Computed values

When a 2D form of InSbSiTe₄ is calculated with HSE06@PBE (remark: doubtful), the ionization potential is 4.6 eV.